DFT results

Calculations on PtAl (P2_13) (0.2 at.% excess Pt) with RPBE + transition-state theory with r2SCAN vibrations (remark: the same calculation in r2SCAN missed its lab check on diffusion in compounds; a lower path may exist) yield an Arrhenius activation energy of the Pt net-transport diffusion coefficient (not the tracer one) at 300 °C of 1.65 eV, a log10 of the mass-transport (non-tracer) diffusion coefficient of Pt in cm²/s at 100 °C of -26.9, a log10 of the mass-transport (non-tracer) diffusion coefficient of Pt in cm²/s at 300 °C of -19.2 and a log10 of the mass-transport (non-tracer) diffusion coefficient of Pt in cm²/s at 400 °C of -17.0. With r2SCAN+rVV10, we obtain for an isolated slab with 4 metal-atom layers built from bulk ferroelectric Pca21 ZrO2 in the (011) orientation (polar axis c, 1×2 cell, with 1 × (O²⁻ added on the positive face and O²⁻ taken off on the negative face) per 76 Å² cell, faces named by its polarization as cut) (remark: not checked against measurements; the film left that phase as it relaxed, and what it became depends on the search) a d_1,2 (cation layers numbered from the P+ surface) of 1.026 Å, a d_2,3 (cation layers numbered from the P+ surface) of 2.488 Å and a d_3,4 (cation layers numbered from the P+ surface) of 1.335 Å. Calculations on a Zn atom (neighbours O at 1.89 and 1.97 Å; H at 1.58 Å; nearest metal Zn at 3.16 Å; 1.58 Å from the defect) at an O vacancy holding one H (charge 0; as H on metal; the missing O was bonded to 1 Ga and 3 Zn; nearest metals Ga at 1.7 Å, Zn at 2.1 Å, Zn at 2.1 Å, Zn at 2.5 Å and Ga at 3.2 Å) in gallium zinc oxide (amorphous, 1 Ga per 5 Zn) with DFT-r2SCAN (remark: a learned potential made the glass; this form is never the stable one in HSE06) yield a s-like net spin within the atom's PAW radius of -0.002 electrons, a p component of the local spin magnetization in the PAW sphere of 0.011 electrons and an on-site d spin population (PAW sphere) of 0.010 electrons. With r2SCAN + T-matrix and Boltzmann transport, we obtain for an interstitial Li atom in zinc-blende boron phosphide (charge +1, no free-carrier scattering, 1e20 defects/cm³) (remark: this method missed its lab check on dopants that give free carriers) a relative decrease in lattice thermal conductivity κL at 300 K of 22 % and an excess thermal resistivity at 300 K of 0.59 m K/kW. Calculations on titanium (P6_3/mmc) (in tension along [10-10], other stresses relaxed) with DFT-r2SCAN (remark: not checked against measurements; in r2SCAN the structure is unstable, or nearly so, even before it's strained; run without spin, though a magnetic state lies lower at the highest stress; sensitive to the electronic smearing; earlier instabilities weren't tested) yield a nominal tensile strain at the stress maximum of 20 %. With r2SCAN+rVV10, we obtain for Ga-doped wurtzite Al0.67Sc0.33N with Ga on 16.7% of cation sites (stress-free, one quasi-random Al24Sc16Ga8N48 cell, single domain) (remark: not checked against measurements) an e33 of 2.34 C/m2, an e31 of -0.71 C/m2, an e15 of -0.25 C/m2 and a substrate-clamped piezoelectric coefficient (e31,f) of -2.13 C/m2. With HSE06-D3(BJ)//r2SCAN+rVV10 with a CCSD(T) cluster correction, we obtain for the etch step (*O)3Si(OH) + H3PO4(g) → (*O)2Si(OH)(OPO(OH)2) + *OH (H3PO4 breaking the Si-O back bond) on SiO2(101) surface in the α-cristobalite phase with a silanol number of 4.9 OH/nm² (single silanols) (1.63 nm² cell) (remark: r2SCAN+rVV10 missed its lab check on barriers) a reaction barrier measured from the adsorbed initial state of 1.37 eV, a barrier height relative to the separated reactants of 0.04 eV, an activation energy of the reverse reaction of 0.12 eV and an effective barrier (largest energy rise from an earlier to a later state along the pathway) of 1.37 eV. With DFT-r2SCAN, we obtain for Ag on Ga's site in wurtzite GaN (P63mc) (net spin 3 μB at charge +1 and 2 μB at charge 0) (remark: this method missed its lab check) a (+1/0) CTL above the VBM of 0.29 eV and a (+1/0) CTL below the CBM of 2.08 eV. Calculations on SiI2CH2CHCH2(ads) → CH2CHCH2(ads) + SiI2(ads) on δ-Ni2Si(100) with Ni termination, axes b < a < c with RPBE//rev-vdW-DF2 yield an activation barrier relative to the adsorbed reactant of 0.86 eV. Calculations on the gas-phase reaction e + CrCl → Cl⁺ + Cr + 2e with B2GP-PLYP-D3(BJ)//ωB97X-D3(BJ) (remark: not checked against measurements) yield a thermochemical threshold at 0 K of 16.73 eV. Calculations on one P atom filling a single Si vacancy in the top atomic layer of the Si-terminated (10-12) facet of NbSi2 with rev-vdW-DF2 (remark: this method missed its lab check on pure metals) yield an energy change on replacing one silicon atom with phosphorus drawn from gaseous PH3 less 3/2 H2, the removed atom going to solid silicon of -1.21 eV and an energy change on moving the impurity to this site from an equivalent site 4.1 Å below the surface of -0.65 eV. With rev-vdW-DF2, we obtain for a parallel bilayer of WSe2 sliding from AbA BcB to AbA CaC stacking (under a vertical pressure of 8 GPa, sites lettered from the bottom, anions in capitals) (remark: the same calculation in r2SCAN+rVV10 missed its lab check; sensitive to the choice of valence shells) a FK-model width of a shear domain boundary of 2.04 nm. Calculations on a Ga atom (bonded to 5 O; 2.92 Å from the defect) at an O vacancy holding one H (charge +1; as H on metal; the missing O was bonded to 1 In and 2 Zn; nearest metals Zn at 1.5 Å, Zn at 1.6 Å, In at 2.5 Å, Ga at 2.9 Å and Zn at 3.4 Å) in low-density a-InGaZnO4 model with ρ = 5.53 g·cm⁻³ with DFT-r2SCAN (remark: not checked against measurements; a learned potential made the glass; without the cell's charged background, about 0.2 eV higher per unit of positive charge; with the core hole its sign may differ) yield a Ga 1s binding energy shift in the initial-state approximation, relative to the Ga mean in the pristine film of 0.33 eV and a ΔEB(Ga 1s, initial state) with respect to the same site in the defect-free cell of -0.11 eV. Calculations on an intermediate of the gas-phase silylation Pt(CH3)2(cod) + SiH4 → Pt(SiH3)(CH3)(cod) + CH4 (singlet, whose only reacting bonds are the old Pt-C and the new Pt-Si; cod: 1,5-cyclooctadiene) with r2SCAN-D4//ωB97X-D3(BJ) (remark: not checked against measurements) yield a H_rel (298 K, separated reactants as zero) of 9.7 kJ/mol. With detailed balance with unit sticking on RPBE//rev-vdW-DF2, we obtain for BH2OH(ads) on Ru(0001) (remark: the same calculation in rev-vdW-DF2 missed its lab check on binding energies) a log10 k_des (s⁻¹) at 200 °C of 2.9, a log10 k_des (s⁻¹) at 300 °C of 5.4 and a log10 k_des (s⁻¹) at 400 °C of 7.1. Calculations on one Ta atom on free-standing pristine monolayer h-BN with RPBE on r2SCAN+rVV10 geometries (remark: the same calculation in r2SCAN+rVV10 missed its lab check) yield an E_sheet + E_free atom − E_sheet+atom at the most stable site of 0.10 eV and a transition-state energy relative to the isolated atom, for passage through the sheet of 3.16 eV. With r2SCAN+rVV10, we obtain for Ba3Hf2O7 (Ruddlesden-Popper) ((001) film at +2% biaxial strain, space group I4/mmm) (remark: not checked against measurements; functionals give different space groups) a Hf effective coordination number of 6, a greatest distance of any Hf atom from its ideal site of 0.03 Å and a greatest distance of any O atom from its ideal site of 0.04 Å. Calculations on SiMeCl3 adsorbed on TiN(111), with a full layer of NH in the places of the next N (coverage 1.08 per nm², intact) with rev-vdW-DF2 (remark: not checked against measurements; an idealized termination) yield a binding energy to the surface (negative if bound) of -0.40 eV. With HISS, we obtain for C on Si's site next to interstitial H in diamond cubic Si (Fd-3m) (net spin 0 μB at charge +1 and 1 μB at charge 0) a generalized coordinate change ΔQ, charge states +1/0 of 1.03 amu^½ Å and a largest atomic displacement between the +1 and 0 charge states of 0.11 Å. With DFT-HSE06, we obtain for F on the O site next to an interstitial F atom in monoclinic hafnium oxide (charge -1, spin 1/2, on the O site with 3 Hf at a mean 2.08 Å, about C1 symmetry, nucleus: Hf with 6 O at 2.12 to 2.23 Å and 2 F at 2.30 to 2.65 Å, with the most spin) a Voronoi atomic spin population ρ of 0.304 electrons, a spin-up minus spin-down s occupation in the atom's PAW sphere of 0.002 electrons, an integrated p spin density inside the atomic PAW sphere of 0.003 electrons and an integrated d spin density inside the atomic PAW sphere of 0.265 electrons. With r2SCAN-D4//ωB97X-D3(BJ), we obtain for the vapor-phase elimination of atomic O from WOI2 to give WI2 (remark: not checked against measurements) a dissociation energy at 0 K of 7.79 eV. With DFT-r2SCAN, we obtain for a Zn atom (with a share of the trapped electrons; neighbours O at 1.90, 1.93 and 2.05 Å; nearest metal In at 2.64 Å; 4.1 Å from the defect) at interstitial H (charge -1; as a hydroxyl; nearest metals Zn at 2.1 Å, In at 2.4 Å, Zn at 2.5 Å, Zn at 2.6 Å and Zn at 2.9 Å) in amorphous indium gallium zinc oxide with an atomic ratio of In:Ga:Zn = 5:1:6 (remark: such values missed their lab check; a learned potential made the glass; the structure isn't a minimum in HSE06; it may ionize in a larger cell; metals trap two of the electrons, and in HSE06 such forms are almost never as stable as charge +1; includes a lasting rearrangement of the glass) a nuclear quadrupole coupling constant C_Q of ⁶⁷Zn of -20.8 MHz and an asymmetry parameter η of the electric field gradient tensor of 0.67. With HSE06 (partly with r2SCAN force constants) + T-matrix and Boltzmann transport, we obtain for an interstitial Na atom in boron nitride (F-43m) (charge +1, no free-carrier scattering, 1e20 defects/cm³) (remark: the same calculation in r2SCAN missed its lab check on dopants that give free carriers; the defect's scattering is probably a little low) a mean phonon-defect scattering rate τ⁻¹ at 3 THz from the force-constant perturbation VK alone of 0.51 ns⁻¹, a mean phonon-defect scattering rate τ⁻¹ at 4 THz from the force-constant perturbation VK alone of 1.7 ns⁻¹, a mean phonon-defect scattering rate τ⁻¹ at 6 THz from the force-constant perturbation VK alone of 10 ns⁻¹, a mean phonon-defect scattering rate τ⁻¹ at 8 THz from the force-constant perturbation VK alone of 38 ns⁻¹, a mean phonon-defect scattering rate τ⁻¹ at 12 THz from the force-constant perturbation VK alone of 170 ns⁻¹ and a mean phonon-defect scattering rate τ⁻¹ at 16 THz from the force-constant perturbation VK alone of 220 ns⁻¹. With DFT-HSE06, we obtain for the Σ13 (320)[001] symmetric tilt grain boundary in rutile TiO2 (remark: not checked against measurements; may depend on the cell's size) a separation work of 0.36 J/m². With PBE0-D3(BJ), we obtain for gaseous Cu(hfac)(py) (hfac: hexafluoroacetylacetonato, py: pyridine) a shortest Cu-O bond in the coordination sphere of the central atom of 1.870 Å, a longest copper-oxygen distance from centre to ligand of 2.192 Å, a r(Cu-N) between the central atom and the ligand of 1.888 Å, an IAO charge on the central Cu of 0.67 e and a QTAIM atomic charge q(Cu) at the central atom of 0.69 e. With rev-vdW-DF2, we obtain for RhH(PF3)4(ads) on Rh(111) (remark: this method missed its lab check; an adsorbed state has a lower form, perhaps behind a barrier) a ΔE_ads (negative for stable adsorption) of -1.23 eV and a formation energy ΔEf with respect to solid rhodium and gaseous HF, PH3 and H2 of -8.72 eV. With rev-vdW-DF2, we obtain for surface-bound C2H5 on silicon-terminated Mo3Si(110) a net charge of the adsorbed species by Bader analysis of -0.61 e, a ΔWF on adsorption, 1.35 nm² per adsorbate of -0.15 eV and a highest-frequency harmonic mode of the adsorbate of 2986 1/cm. With rev-vdW-DF2, we obtain for the band of the O-H stretch of hydrogen-bonded OH bonded to Ta (one mode per cell) on a-Ta2O5 surface at a coverage of 4.7 OH/nm² (1.3 nm² cell) (remark: such values missed their lab check in r2SCAN+rVV10; one small patch, and a learned potential made the glass) a harmonic normal-mode frequency of 3333 1/cm. With r2SCAN on r2SCAN+rVV10 geometries, we obtain for a Cl atom (bonded to Ta, and to Si of the surface; one of 2 alike) of intact adsorbed TaCl5 on uncovered (111) face of CoSi2 with a terminal silicon–cobalt–silicon trilayer (coverage 0.91 per nm²) (remark: at best metastable, as a reacted form is lower) a ground-state QTAIM charge of Cl of -0.69 e, an atoms-in-molecules (AIM) charge on Cl with the core vacancy present and its charge counted of -0.09 e and an adsorbate Bader electron gain in the core-hole state (overstates charge transfer) of 0.53. Calculations on Ir_3 cluster on the clean RuAl(110) surface (lowest heaped or upright form) with DFT-PBEsol yield a shortest Ir-Ir internuclear distance in the cluster of 2.36 Å, a distance to the nearest surface Al atom of 2.41 Å, a Q_Bader of the cluster of -1.15 e, a Σm_Hirshfeld over the cluster atoms (spin only) of 0.0 Bohr magnetons and a metal–support adhesion energy of the whole cluster, with the free cluster held in its adsorbed shape (positive if bound) of 10.75 eV. With optB86b-vdW on r2SCAN geometries, we obtain for Li dissolved in tungsten disilicide (I4/mmm) (rich limits set by the pure elements or spontaneous vacancies, ignoring other compounds) (remark: the same calculation in r2SCAN missed its lab check; may not be converged with the cell's size; this route is in doubt) an equilibrium activation energy Q for diffusion via Si vacancies in the W-rich limit, measured from its lowest-energy site of 2.27 eV and an equilibrium activation energy for diffusion by the Si vacancy mechanism, relative to its most stable site (Si-rich limit) of 2.73 eV. With r2SCAN+SOC + Boltzmann transport with a constant mean free path, we obtain for Li5Tl2 (R-3m) (r2SCAN structure) (remark: not checked against measurements) a relative resistivity change in a transverse magnetic field (orbital effect, averaged over three axes, B times mean free path of 100 T nm) of 0.78 %, a relative resistivity change in a transverse magnetic field (orbital effect, averaged over three axes, B times mean free path of 1000 T nm) of 32 %, an orbital LMR at B × MFP = 100 T nm (mean of three axes) of 0.37 % and an orbital LMR at B × MFP = 1000 T nm (mean of three axes) of 17 %.